Calculated properties

| Formula | Symmetry | System | Functional | Remark | ΔEf [eV] |
|---|---|---|---|---|---|
| Sn₂Ge₅C | Pm | neutral Cᵢ defect, 32-atom supercell, referenced to the pure elements | HSE06 hybrid DFT | doubtful: it includes the strain energy of another functional's geometry | 1.77 |